Simulation summary

| crystal | symmetry | theory | magnetic moment per atom [μ_B/atom] |
|---|---|---|---|
| CuCdGaS$_{3}$ | Cm | r²SCAN | 0.00 |